Relaxed structures from a DFT study of these cases:
- a 2-atom Bi cluster on bare RuO2(110)
- a single Bi adatom on bare RuO2(110)
- a 3-atom Bi cluster on bare RuO2(110)
- a 4-atom Bi cluster on bare RuO2(110)
- a 5-atom Bi cluster on bare RuO2(110)
- a 6-atom Bi cluster on bare RuO2(110)

They can include metastable forms and reference structures, such as a clean host or a free molecule. Learned potentials proposed many of the starting structures, and made any amorphous part.

A slab (Bi6O72Ru36), relaxed in PBEsol with the first 36 atoms held:
114
Lattice="11.253 0 0 -4.1649 10.4539 0 0 0 27.3" pbc="T T F"
O 0 0 2
O 8.684 1.742 2
O 6.114 3.484 2
O 3.544 5.227 2
O 0.975 6.969 2
O -1.595 8.711 2
O 2.367 0.725 3.229
Ru 4.342 0.871 3.229
Ru 9.968 0.871 3.229
O 6.316 1.017 3.229
O -0.202 2.467 3.229
Ru 1.772 2.613 3.229
Ru 7.399 2.613 3.229
O 3.747 2.759 3.229
O 8.481 4.21 3.229
Ru -0.797 4.356 3.229
Ru 4.829 4.356 3.229
O 1.177 4.502 3.229
O 5.912 5.952 3.229
Ru 2.259 6.098 3.229
Ru 7.886 6.098 3.229
O -1.393 6.244 3.229
O 3.342 7.694 3.229
Ru -0.31 7.84 3.229
Ru 5.316 7.84 3.229
O 7.291 7.986 3.229
O 0.772 9.437 3.229
Ru -2.88 9.582 3.229
Ru 2.747 9.582 3.229
O 4.721 9.728 3.229
O 0 0 4.457
O 8.684 1.742 4.457
O 6.114 3.484 4.457
O 3.544 5.227 4.457
O 0.975 6.969 4.457
O -1.595 8.711 4.457
O 4.338 0.856 5.109
O 1.76 2.604 5.109
O -0.823 4.349 5.121
O 7.866 6.094 5.14
O 5.32 7.82 5.14
O 2.75 9.556 5.121
Ru 3.051 1.734 6.312
O 4.137 3.335 6.35
Ru 0.463 3.483 6.327
Ru 1.47 10.43 6.327
O 1.961 0.126 6.375
O 6.709 1.59 6.354
Ru 8.674 1.73 6.379
O -0.612 1.871 6.373
Ru 6.105 3.473 6.387
O 8.073 3.614 6.387
O 1.564 5.079 6.354
Ru 3.537 5.214 6.387
Ru 9.154 5.217 6.363
O 5.508 5.357 6.404
O -1.007 6.817 6.359
Ru 0.967 6.956 6.379
Ru 6.595 6.96 6.389
O 2.94 7.095 6.387
O 7.678 8.558 6.365
Ru -1.604 8.697 6.377
Ru 4.028 8.692 6.363
O 0.37 8.835 6.373
O 5.111 10.299 6.359
Ru 7.078 10.44 6.377
O 4.344 0.869 7.522
O 1.77 2.615 7.522
O -0.791 4.364 7.556
O 7.887 6.095 7.626
O 5.313 7.84 7.626
O 2.752 9.592 7.556
O 8.646 1.687 8.295
O 6.071 3.43 8.309
O 3.51 5.167 8.309
O 0.938 6.914 8.295
O -1.63 8.647 8.288
O 7.042 10.397 8.288
Ru 4.31 0.845 9.388
Ru 1.76 2.575 9.388
O 2.352 0.702 9.487
Ru 9.933 0.822 9.498
O -0.194 2.405 9.482
Ru 7.37 2.561 9.504
O 8.458 4.161 9.504
Ru -0.816 4.298 9.545
Ru 4.814 4.333 9.529
Ru 2.222 6.052 9.504
O 3.306 7.655 9.504
Ru -0.343 7.789 9.498
O 0.711 9.421 9.481
Ru 2.7 9.543 9.545
Ru -2.9 9.553 9.482
O 6.275 0.96 9.619
O 3.721 2.721 9.574
O 1.14 4.442 9.62
O 5.893 5.925 9.609
O 7.276 7.965 9.603
Ru 7.871 6.06 9.652
O -1.381 6.168 9.661
Ru 5.287 7.812 9.652
O 4.646 9.711 9.661
O 8.74 1.808 10.769
O 6.136 3.474 10.779
O 3.527 5.243 10.779
O 1.014 7.046 10.769
O -1.622 8.687 10.758
O 7.076 10.419 10.758
Bi 9.834 3.219 12.023
Bi 1.921 8.585 12.023
Bi 7.194 4.688 12.209
Bi 4.263 6.675 12.209
Bi -2.543 7.357 12.172
Bi 6.181 9.072 12.172

A slab (Bi6O72Ru36, net moment 3.4 μB), relaxed in PBEsol with the first 36 atoms held:
114
Lattice="11.253 0 0 -4.1649 10.4539 0 0 0 27.3" pbc="T T F"
O 0 0 2
O 8.684 1.742 2
O 6.114 3.484 2
O 3.544 5.227 2
O 0.975 6.969 2
O -1.595 8.711 2
O 2.367 0.725 3.229
Ru 4.342 0.871 3.229
Ru 9.968 0.871 3.229
O 6.316 1.017 3.229
O -0.202 2.467 3.229
Ru 1.772 2.613 3.229
Ru 7.399 2.613 3.229
O 3.747 2.759 3.229
O 8.481 4.21 3.229
Ru -0.797 4.356 3.229
Ru 4.829 4.356 3.229
O 1.177 4.502 3.229
O 5.912 5.952 3.229
Ru 2.259 6.098 3.229
Ru 7.886 6.098 3.229
O -1.393 6.244 3.229
O 3.342 7.694 3.229
Ru -0.31 7.84 3.229
Ru 5.316 7.84 3.229
O 7.291 7.986 3.229
O 0.772 9.437 3.229
Ru -2.88 9.582 3.229
Ru 2.747 9.582 3.229
O 4.721 9.728 3.229
O 0 0 4.457
O 8.684 1.742 4.457
O 6.114 3.484 4.457
O 3.544 5.227 4.457
O 0.975 6.969 4.457
O -1.595 8.711 4.457
O 4.34 0.863 5.108
O 1.772 2.61 5.11
O -0.792 4.363 5.111
O 7.879 6.104 5.116
O 5.312 7.843 5.122
O 2.753 9.571 5.117
Ru 3.056 1.736 6.315
Ru 0.48 3.493 6.322
Ru -2.081 5.233 6.322
Ru 6.593 6.968 6.34
Ru 4.043 8.701 6.347
Ru 1.46 10.446 6.319
Ru 11.25 0 6.395
O 1.964 0.137 6.371
O 6.715 1.598 6.357
Ru 8.678 1.745 6.392
O -0.608 1.881 6.378
O 4.148 3.34 6.364
Ru 6.121 3.481 6.369
O 8.087 3.627 6.351
O 1.58 5.087 6.375
Ru 3.552 5.218 6.397
O 5.517 5.365 6.362
O -0.995 6.832 6.378
Ru 0.976 6.965 6.393
O 2.95 7.098 6.387
O 7.682 8.574 6.381
Ru -1.6 8.711 6.403
O 0.372 8.843 6.377
O 5.119 10.316 6.384
O 4.334 0.856 7.539
O 1.77 2.608 7.524
O -0.804 4.34 7.537
O 7.896 6.118 7.525
O 2.743 9.58 7.536
O 5.321 7.848 7.596
O 11.244 0.011 8.323
O 8.655 1.766 8.322
O 6.138 3.478 8.268
O 3.571 5.214 8.329
O 0.979 6.962 8.319
O -1.607 8.726 8.334
Ru 4.323 0.86 9.405
Ru 1.792 2.602 9.391
Ru 2.722 9.603 9.404
Ru 9.95 0.923 9.541
Ru -0.797 4.366 9.517
O 1.207 4.471 9.513
O 5.92 5.946 9.51
Ru 2.288 6.086 9.534
Ru 7.876 6.114 9.487
O -1.422 6.259 9.519
Ru -0.314 7.821 9.527
O 2.354 0.725 9.577
O 6.269 1.014 9.584
O -0.166 2.499 9.576
O 3.756 2.73 9.553
Ru 7.361 2.657 9.598
O 8.506 4.233 9.56
Ru 4.896 4.317 9.556
O 3.31 7.734 9.579
Ru 5.302 7.846 9.599
O 7.273 7.976 9.608
O 0.777 9.431 9.568
Ru -2.924 9.571 9.572
O 4.678 9.751 9.555
O 8.677 1.802 10.64
O 3.596 5.227 10.712
O 0.908 6.812 10.804
O -1.606 8.688 10.782
O 7.008 10.427 10.833
O 6.218 3.607 10.899
Bi -0.071 5.264 12.029
Bi 7.531 5.209 12.107
Bi 4.785 6.58 12.198
Bi 5.593 9.541 12.225
Bi -1.512 7.874 12.765
Bi 7.088 7.811 14.139

A slab (Bi6O72Ru36, net moment 3.3 μB), relaxed in PBEsol with the first 36 atoms held:
114
Lattice="11.253 0 0 -4.1649 10.4539 0 0 0 27.3" pbc="T T F"
O 0 0 2
O 8.684 1.742 2
O 6.114 3.484 2
O 3.544 5.227 2
O 0.975 6.969 2
O -1.595 8.711 2
O 2.367 0.725 3.229
Ru 4.342 0.871 3.229
Ru 9.968 0.871 3.229
O 6.316 1.017 3.229
O -0.202 2.467 3.229
Ru 1.772 2.613 3.229
Ru 7.399 2.613 3.229
O 3.747 2.759 3.229
O 8.481 4.21 3.229
Ru -0.797 4.356 3.229
Ru 4.829 4.356 3.229
O 1.177 4.502 3.229
O 5.912 5.952 3.229
Ru 2.259 6.098 3.229
Ru 7.886 6.098 3.229
O -1.393 6.244 3.229
O 3.342 7.694 3.229
Ru -0.31 7.84 3.229
Ru 5.316 7.84 3.229
O 7.291 7.986 3.229
O 0.772 9.437 3.229
Ru -2.88 9.582 3.229
Ru 2.747 9.582 3.229
O 4.721 9.728 3.229
O 0 0 4.457
O 8.684 1.742 4.457
O 6.114 3.484 4.457
O 3.544 5.227 4.457
O 0.975 6.969 4.457
O -1.595 8.711 4.457
O 4.354 0.88 5.107
O 1.775 2.625 5.105
O -0.806 4.372 5.115
O 7.88 6.114 5.134
O 5.333 7.844 5.139
O 2.773 9.589 5.119
Ru 5.652 0.001 6.321
Ru 3.062 1.753 6.308
Ru 0.488 3.493 6.313
Ru 0.012 0.004 6.392
O 1.979 0.147 6.35
O 6.725 1.613 6.371
Ru 8.691 1.753 6.381
O -0.593 1.885 6.361
O 4.149 3.359 6.37
Ru 6.118 3.498 6.384
O 8.085 3.637 6.367
O 1.577 5.102 6.369
Ru 3.547 5.242 6.381
Ru 9.159 5.251 6.35
O 5.518 5.38 6.376
O -0.991 6.844 6.375
Ru 0.982 6.982 6.386
Ru 6.607 6.975 6.383
O 2.954 7.122 6.367
O 7.695 8.577 6.389
Ru -1.585 8.723 6.375
Ru 4.048 8.724 6.359
O 0.385 8.859 6.354
O 5.13 10.323 6.385
O 4.348 0.875 7.508
O 1.77 2.613 7.528
O -0.797 4.36 7.523
O 7.894 6.103 7.623
O 5.326 7.849 7.619
O 2.735 9.574 7.555
O 0.037 0.011 8.323
O 8.701 1.77 8.296
O 6.13 3.521 8.303
O 3.54 5.27 8.291
O 1.004 7.007 8.314
O -1.567 8.731 8.286
Ru 4.334 0.895 9.37
Ru 1.782 2.613 9.397
Ru -0.764 4.362 9.387
O 2.386 0.734 9.549
Ru 9.986 0.884 9.507
O 6.286 1.056 9.49
O -0.191 2.496 9.549
Ru 7.405 2.637 9.506
O 3.739 2.762 9.497
Ru 4.814 4.37 9.507
O 1.186 4.485 9.531
O -1.348 6.232 9.518
Ru -0.284 7.883 9.538
Ru 2.757 9.603 9.548
O 4.732 9.748 9.5
O 8.539 4.2 9.586
O 5.911 5.945 9.596
Ru 2.259 6.128 9.557
Ru 7.903 6.087 9.65
O 3.351 7.741 9.649
Ru 5.33 7.834 9.607
O 7.319 7.966 9.621
Ru -2.852 9.55 9.551
O 0.792 9.501 9.596
O 0.989 7.017 10.645
O 0.028 0.01 10.739
O 6.113 3.502 10.721
O 8.601 1.647 10.783
O 3.528 5.224 10.803
O -1.583 8.679 10.88
Bi 7.401 0.308 12.001
Bi -1.923 6.946 12.132
Bi 5.844 9.219 12.071
Bi 6.993 4.92 12.269
Bi 4.457 6.474 12.336
Bi 7.249 7.65 14.175

A slab (Bi6O72Ru36, net moment 7.4 μB), relaxed in r2SCAN+rVV10 with the first 36 atoms held:
114
Lattice="11.253 0 0 -4.1649 10.4539 0 0 0 27.3" pbc="T T F"
O 0 0 2
O 8.684 1.742 2
O 6.114 3.484 2
O 3.544 5.227 2
O 0.975 6.969 2
O -1.595 8.711 2
O 2.367 0.725 3.229
Ru 4.342 0.871 3.229
Ru 9.968 0.871 3.229
O 6.316 1.017 3.229
O -0.202 2.467 3.229
Ru 1.772 2.613 3.229
Ru 7.399 2.613 3.229
O 3.747 2.759 3.229
O 8.481 4.21 3.229
Ru -0.797 4.356 3.229
Ru 4.829 4.356 3.229
O 1.177 4.502 3.229
O 5.912 5.952 3.229
Ru 2.259 6.098 3.229
Ru 7.886 6.098 3.229
O -1.393 6.244 3.229
O 3.342 7.694 3.229
Ru -0.31 7.84 3.229
Ru 5.316 7.84 3.229
O 7.291 7.986 3.229
O 0.772 9.437 3.229
Ru -2.88 9.582 3.229
Ru 2.747 9.582 3.229
O 4.721 9.728 3.229
O 0 0 4.457
O 8.684 1.742 4.457
O 6.114 3.484 4.457
O 3.544 5.227 4.457
O 0.975 6.969 4.457
O -1.595 8.711 4.457
O 4.341 0.861 5.098
O 1.763 2.608 5.098
O -0.821 4.356 5.109
O 7.869 6.099 5.128
O 5.323 7.824 5.128
O 2.756 9.56 5.109
Ru 3.055 1.74 6.311
Ru 0.46 3.49 6.332
Ru 1.477 10.43 6.332
O 1.972 0.142 6.383
O 6.704 1.586 6.363
Ru 8.676 1.732 6.399
O -0.603 1.884 6.382
O 4.135 3.331 6.36
Ru 6.107 3.476 6.409
O 8.081 3.625 6.401
O 1.562 5.072 6.363
Ru 3.539 5.217 6.409
Ru 9.154 5.222 6.375
O 5.515 5.367 6.42
O -1.01 6.814 6.37
Ru 0.969 6.958 6.399
Ru 6.598 6.965 6.403
O 2.947 7.106 6.401
O 7.678 8.557 6.378
Ru -1.6 8.702 6.395
Ru 4.033 8.694 6.375
O 0.379 8.848 6.382
O 5.109 10.295 6.37
Ru 7.082 10.446 6.395
O 4.353 0.878 7.547
O 1.775 2.627 7.547
O -0.784 4.372 7.579
O 2.757 9.601 7.579
O 7.89 6.102 7.657
O 5.319 7.845 7.657
O 8.646 1.692 8.318
O 6.074 3.436 8.338
O 3.514 5.172 8.338
O 0.942 6.915 8.318
O -1.625 8.664 8.308
O 7.055 10.408 8.308
Ru 4.317 0.85 9.395
Ru 1.762 2.583 9.395
Ru 9.933 0.824 9.539
O -0.197 2.4 9.513
O 8.458 4.161 9.518
O 3.305 7.655 9.519
Ru -0.34 7.79 9.539
O 0.708 9.416 9.513
Ru -2.901 9.551 9.522
O 2.353 0.704 9.557
Ru 7.374 2.566 9.555
O 3.729 2.733 9.646
Ru -0.824 4.302 9.571
Ru 4.819 4.34 9.58
O 5.893 5.925 9.626
Ru 2.225 6.058 9.555
O 7.283 7.975 9.611
Ru 2.706 9.538 9.571
O 6.287 0.97 9.693
O 1.144 4.457 9.693
Ru 7.868 6.068 9.67
O -1.376 6.183 9.684
Ru 5.295 7.812 9.669
O 4.658 9.721 9.684
O -1.619 8.689 10.833
O 7.077 10.423 10.833
O 8.746 1.804 10.854
O 6.158 3.493 10.863
O 3.536 5.271 10.864
O 1.008 7.05 10.854
Bi 9.867 3.206 12.069
Bi 1.896 8.611 12.069
Bi -2.525 7.372 12.225
Bi 6.188 9.094 12.225
Bi 7.216 4.667 12.283
Bi 4.234 6.688 12.283

A slab (Bi6O72Ru36, net moment 4.3 μB), relaxed in RPBE with the first 36 atoms held:
114
Lattice="11.253 0 0 -4.1649 10.4539 0 0 0 27.3" pbc="T T F"
O 0 0 2
O 8.684 1.742 2
O 6.114 3.484 2
O 3.544 5.227 2
O 0.975 6.969 2
O -1.595 8.711 2
O 2.367 0.725 3.229
Ru 4.342 0.871 3.229
Ru 9.968 0.871 3.229
O 6.316 1.017 3.229
O -0.202 2.467 3.229
Ru 1.772 2.613 3.229
Ru 7.399 2.613 3.229
O 3.747 2.759 3.229
O 8.481 4.21 3.229
Ru -0.797 4.356 3.229
Ru 4.829 4.356 3.229
O 1.177 4.502 3.229
O 5.912 5.952 3.229
Ru 2.259 6.098 3.229
Ru 7.886 6.098 3.229
O -1.393 6.244 3.229
O 3.342 7.694 3.229
Ru -0.31 7.84 3.229
Ru 5.316 7.84 3.229
O 7.291 7.986 3.229
O 0.772 9.437 3.229
Ru -2.88 9.582 3.229
Ru 2.747 9.582 3.229
O 4.721 9.728 3.229
O 0 0 4.457
O 8.684 1.742 4.457
O 6.114 3.484 4.457
O 3.544 5.227 4.457
O 0.975 6.969 4.457
O -1.595 8.711 4.457
O 4.341 0.859 5.145
O 1.762 2.608 5.145
O -0.82 4.353 5.158
O 7.869 6.096 5.179
O 5.321 7.823 5.179
O 2.753 9.56 5.158
O 1.967 0.134 6.44
O 6.71 1.593 6.42
Ru 3.055 1.739 6.382
Ru 8.678 1.735 6.446
O -0.606 1.879 6.441
O 4.139 3.338 6.417
Ru 0.463 3.491 6.406
O 1.566 5.08 6.421
Ru 9.16 5.221 6.447
O -1.006 6.819 6.425
Ru 0.97 6.961 6.446
O 7.679 8.559 6.429
Ru -1.601 8.701 6.442
Ru 4.03 8.699 6.447
O 0.375 8.844 6.441
O 5.112 10.301 6.425
Ru 1.478 10.434 6.406
Ru 7.081 10.444 6.442
Ru 6.109 3.478 6.457
O 8.079 3.623 6.458
Ru 3.541 5.22 6.457
O 5.514 5.365 6.475
Ru 6.599 6.965 6.471
O 2.945 7.104 6.458
O 4.35 0.877 7.64
O 1.775 2.623 7.64
O -0.784 4.374 7.678
O 7.892 6.101 7.747
O 5.317 7.847 7.747
O 2.759 9.602 7.678
O 8.644 1.69 8.406
O 6.077 3.438 8.427
O 3.515 5.175 8.427
O 0.941 6.913 8.406
O -1.636 8.647 8.396
O 7.044 10.392 8.396
Ru 4.309 0.854 9.531
Ru 1.769 2.576 9.531
O -0.191 2.402 9.641
O 0.707 9.423 9.641
Ru -2.904 9.548 9.649
O 2.349 0.698 9.653
Ru 9.934 0.817 9.654
Ru 7.375 2.57 9.673
O 8.466 4.163 9.685
Ru -0.813 4.289 9.738
Ru 4.823 4.347 9.699
Ru 2.228 6.06 9.673
O 3.304 7.663 9.685
Ru -0.347 7.789 9.654
Ru 2.69 9.544 9.738
O 6.276 0.969 9.813
O 3.73 2.735 9.772
O 1.148 4.446 9.813
O 5.897 5.93 9.773
Ru 7.874 6.065 9.806
O -1.375 6.168 9.849
Ru 5.29 7.817 9.806
O 7.278 7.968 9.79
O 4.644 9.716 9.849
O 8.751 1.8 10.993
O 6.15 3.486 11.01
O 3.532 5.26 11.01
O 1.003 7.053 10.993
O -1.618 8.692 10.982
O 7.079 10.426 10.982
Bi 9.883 3.205 12.285
Bi 1.89 8.624 12.285
Bi 7.198 4.649 12.534
Bi 4.224 6.663 12.535
Bi -2.501 7.396 12.496
Bi 6.201 9.125 12.496

A slab (Bi6O72Ru36, net moment 7 μB), relaxed in r2SCAN+rVV10 with the first 36 atoms held:
114
Lattice="11.253 0 0 -4.1649 10.4539 0 0 0 27.3" pbc="T T F"
O 0 0 2
O 8.684 1.742 2
O 6.114 3.484 2
O 3.544 5.227 2
O 0.975 6.969 2
O -1.595 8.711 2
O 2.367 0.725 3.229
Ru 4.342 0.871 3.229
Ru 9.968 0.871 3.229
O 6.316 1.017 3.229
O -0.202 2.467 3.229
Ru 1.772 2.613 3.229
Ru 7.399 2.613 3.229
O 3.747 2.759 3.229
O 8.481 4.21 3.229
Ru -0.797 4.356 3.229
Ru 4.829 4.356 3.229
O 1.177 4.502 3.229
O 5.912 5.952 3.229
Ru 2.259 6.098 3.229
Ru 7.886 6.098 3.229
O -1.393 6.244 3.229
O 3.342 7.694 3.229
Ru -0.31 7.84 3.229
Ru 5.316 7.84 3.229
O 7.291 7.986 3.229
O 0.772 9.437 3.229
Ru -2.88 9.582 3.229
Ru 2.747 9.582 3.229
O 4.721 9.728 3.229
O 0 0 4.457
O 8.684 1.742 4.457
O 6.114 3.484 4.457
O 3.544 5.227 4.457
O 0.975 6.969 4.457
O -1.595 8.711 4.457
O 4.34 0.865 5.1
O 1.771 2.606 5.101
O -0.789 4.357 5.1
O 7.883 6.098 5.101
O 5.311 7.844 5.103
O 2.744 9.578 5.103
Ru 3.054 1.737 6.322
Ru 0.477 3.494 6.334
Ru -2.079 5.229 6.329
Ru 6.595 6.961 6.334
Ru 4.042 8.702 6.34
Ru 1.46 10.448 6.324
O 1.972 0.145 6.384
O 6.707 1.59 6.369
Ru 8.68 1.744 6.417
O -0.6 1.889 6.394
O 4.138 3.331 6.376
Ru 6.117 3.479 6.404
O 8.09 3.632 6.365
O 1.57 5.079 6.381
Ru 3.547 5.22 6.414
O 5.52 5.368 6.372
O -1 6.824 6.382
Ru 0.973 6.968 6.416
O 2.953 7.111 6.391
O 7.678 8.562 6.383
Ru -1.602 8.711 6.425
O 0.376 8.857 6.392
O 5.113 10.309 6.392
Ru 7.088 10.45 6.429
O 7.897 6.111 7.538
O 4.337 0.863 7.575
O 1.765 2.605 7.56
O -0.8 4.343 7.568
O 5.326 7.858 7.581
O 2.751 9.587 7.565
O 6.124 3.456 8.315
O 3.558 5.205 8.344
O 0.973 6.963 8.337
O 0.003 0 8.363
O 8.647 1.756 8.354
O -1.612 8.727 8.367
Ru 4.325 0.863 9.426
Ru 1.788 2.596 9.412
Ru 2.727 9.606 9.418
Ru -0.796 4.361 9.54
O 5.91 5.95 9.467
Ru 7.874 6.115 9.491
O -1.421 6.265 9.547
Ru 5.3 7.84 9.536
Ru 9.939 0.907 9.596
O -0.182 2.48 9.635
O 8.505 4.224 9.597
Ru 4.871 4.347 9.599
O 1.218 4.472 9.573
Ru 2.289 6.08 9.588
O 3.308 7.726 9.599
Ru -0.312 7.82 9.575
O 7.273 7.983 9.64
Ru -2.916 9.566 9.637
O 4.691 9.744 9.61
O 2.354 0.717 9.664
O 6.276 1.022 9.67
Ru 7.378 2.646 9.664
O 3.756 2.738 9.661
O 0.773 9.43 9.65
O 8.662 1.805 10.772
O 3.613 5.279 10.813
O 6.227 3.643 10.938
O 0.915 6.819 10.887
O -1.598 8.665 10.883
O 7 10.422 10.917
Bi 7.465 5.223 12.101
Bi -0.052 5.267 12.079
Bi 4.798 6.858 12.216
Bi 5.748 9.835 12.54
Bi -1.404 7.934 12.866
Bi 7.175 7.871 14.215

A slab (Bi6O72Ru36, net moment 4.4 μB), relaxed in RPBE with the first 36 atoms held:
114
Lattice="11.253 0 0 -4.1649 10.4539 0 0 0 27.3" pbc="T T F"
O 0 0 2
O 8.684 1.742 2
O 6.114 3.484 2
O 3.544 5.227 2
O 0.975 6.969 2
O -1.595 8.711 2
O 2.367 0.725 3.229
Ru 4.342 0.871 3.229
Ru 9.968 0.871 3.229
O 6.316 1.017 3.229
O -0.202 2.467 3.229
Ru 1.772 2.613 3.229
Ru 7.399 2.613 3.229
O 3.747 2.759 3.229
O 8.481 4.21 3.229
Ru -0.797 4.356 3.229
Ru 4.829 4.356 3.229
O 1.177 4.502 3.229
O 5.912 5.952 3.229
Ru 2.259 6.098 3.229
Ru 7.886 6.098 3.229
O -1.393 6.244 3.229
O 3.342 7.694 3.229
Ru -0.31 7.84 3.229
Ru 5.316 7.84 3.229
O 7.291 7.986 3.229
O 0.772 9.437 3.229
Ru -2.88 9.582 3.229
Ru 2.747 9.582 3.229
O 4.721 9.728 3.229
O 0 0 4.457
O 8.684 1.742 4.457
O 6.114 3.484 4.457
O 3.544 5.227 4.457
O 0.975 6.969 4.457
O -1.595 8.711 4.457
O 4.335 0.858 5.144
O 1.767 2.608 5.149
O -0.79 4.36 5.15
O 7.886 6.101 5.149
O 5.311 7.843 5.151
O 2.745 9.572 5.151
O 1.964 0.139 6.45
O 6.708 1.593 6.419
Ru 3.053 1.735 6.39
O 4.142 3.334 6.422
Ru 0.475 3.491 6.406
Ru 6.117 3.479 6.429
O 8.089 3.629 6.418
O 1.579 5.081 6.448
Ru -2.08 5.231 6.401
O 5.52 5.368 6.42
O -0.996 6.828 6.45
Ru 6.598 6.967 6.406
O 7.68 8.571 6.449
Ru 4.041 8.7 6.41
Ru 1.458 10.446 6.392
Ru 8.674 1.744 6.47
O -0.609 1.882 6.459
Ru 3.553 5.215 6.47
Ru 0.976 6.963 6.47
O 2.951 7.098 6.456
Ru -1.602 8.71 6.483
O 0.373 8.845 6.455
O 5.114 10.315 6.454
Ru 7.083 10.452 6.482
O 7.896 6.119 7.638
O 4.332 0.856 7.664
O 1.772 2.607 7.651
O -0.806 4.34 7.663
O 5.325 7.851 7.673
O 2.747 9.587 7.655
O 8.641 1.758 8.447
O 6.123 3.476 8.37
O 3.583 5.198 8.446
O 0.98 6.951 8.439
O 11.242 0.004 8.467
O -1.611 8.726 8.466
Ru 1.799 2.591 9.548
Ru 4.326 0.857 9.554
Ru 2.73 9.605 9.553
Ru 9.919 0.92 9.717
O 8.504 4.236 9.737
Ru -0.791 4.362 9.694
O 1.212 4.463 9.697
O 5.924 5.957 9.669
Ru 2.312 6.065 9.706
Ru 7.879 6.112 9.653
O -1.41 6.256 9.694
O 3.311 7.728 9.725
Ru -0.306 7.813 9.699
Ru 5.307 7.836 9.699
O 4.689 9.726 9.746
O 2.354 0.713 9.778
O 6.266 1.016 9.775
O -0.17 2.485 9.752
O 3.763 2.723 9.771
Ru 7.322 2.692 9.781
Ru 4.931 4.311 9.76
O 7.271 7.985 9.775
O 0.785 9.419 9.753
Ru -2.92 9.567 9.768
O 8.639 1.817 10.852
O 3.642 5.244 10.888
O 0.934 6.812 11.035
O -1.582 8.685 11.031
O 11.174 0.009 11.08
O 6.205 3.621 11.205
Bi -0.069 5.263 12.3
Bi 7.528 5.285 12.336
Bi 4.853 7.063 12.5
Bi 5.856 9.995 12.864
Bi -1.369 7.989 13.078
Bi 7.207 7.899 14.552
